DFT results

With DFT (r2SCAN), we obtain for ScSnO2F (space group P4mm) a maximum longitudinal piezoelectric coefficient e_33* of 0.81 C/m2, an effective d_33 along the optimum direction of 55.6 pC/N, a largest piezoelectric shear constant d of 54.6 pC/N, an absolute hydrostatic piezoelectric constant d_h of 27.8 pC/N, a highest longitudinal piezoelectric coefficient g of 455 mV m/N and a (k_t²)_max of 19.8 %. With DFT (r2SCAN), we obtain for the scandium tin tantalum oxide ScSnTaO6 (space group P4_2nm) a maximum longitudinal piezoelectric coefficient e_33* of 0.36 C/m2, an effective d_33 along the optimum direction of 1.2 pC/N, a largest piezoelectric shear constant d of 2.3 pC/N, an absolute hydrostatic piezoelectric constant d_h of 1.7 pC/N, a highest longitudinal piezoelectric coefficient g of 6.1 mV m/N and a (k_t²)_max of 0.2 %. With DFT (r2SCAN), we obtain for AlNb3(AsO4)6 (space group R3) a maximum longitudinal piezoelectric coefficient e_33* of 0.08 C/m2, an effective d_33 along the optimum direction of 1.1 pC/N, a largest piezoelectric shear constant d of 2.8 pC/N, an absolute hydrostatic piezoelectric constant d_h of 1.6 pC/N, a highest longitudinal piezoelectric coefficient g of 10.5 mV m/N and a (k_t²)_max of 0.1 %. With r2SCAN+rVV10 and r2SCAN, we obtain for Sb2TeSe2 (space group R3m) a maximum longitudinal piezoelectric coefficient e_33* of 1.35 C/m2, an effective d_33 along the optimum direction of 36.6 pC/N, a largest piezoelectric shear constant d of 70.5 pC/N, an absolute hydrostatic piezoelectric constant d_h of 13.9 pC/N, a highest longitudinal piezoelectric coefficient g of 90.8 mV m/N and a (k_t²)_max of 4.6 %. Calculations on BaCaMgP2 (space group Cmc21) with r2SCAN+rVV10 and r2SCAN yield a maximum longitudinal piezoelectric coefficient e_33* of 0.69 C/m2, an effective d_33 along the optimum direction of 15.1 pC/N, a largest piezoelectric shear constant d of 22.1 pC/N, an absolute hydrostatic piezoelectric constant d_h of 5.5 pC/N, a highest longitudinal piezoelectric coefficient g of 88.3 mV m/N and a (k_t²)_max of 4.5 %. With DFT (r2SCAN), we obtain for MgZn3W4O16 (space group P2) a maximum longitudinal piezoelectric coefficient e_33* of 0.26 C/m2, an effective d_33 along the optimum direction of 2.3 pC/N, a largest piezoelectric shear constant d of 5.5 pC/N, an absolute hydrostatic piezoelectric constant d_h of 0.8 pC/N, a highest longitudinal piezoelectric coefficient g of 16.7 mV m/N and a (k_t²)_max of 0.2 %. Calculations on the copper iron indium selenide CuFe2InSe4 (space group I-42m) with r2SCAN+U and PBEsol+U yield a maximum longitudinal piezoelectric coefficient e_33* of 0.06 C/m2, an effective d_33 along the optimum direction of 0.9 pC/N, a largest piezoelectric shear constant d of 1.6 pC/N, an absolute hydrostatic piezoelectric constant d_h of 0.0 pC/N, a highest longitudinal piezoelectric coefficient g of 8.4 mV m/N and a (k_t²)_max of 0.0 %. With r2SCAN+rVV10 and r2SCAN, we obtain for Te2Se (space group P63mc) a maximum longitudinal piezoelectric coefficient e_33* of 0.92 C/m2, an effective d_33 along the optimum direction of 54.5 pC/N, a largest piezoelectric shear constant d of 148 pC/N, an absolute hydrostatic piezoelectric constant d_h of 13.6 pC/N, a highest longitudinal piezoelectric coefficient g of 101 mV m/N and a (k_t²)_max of 4.2 %.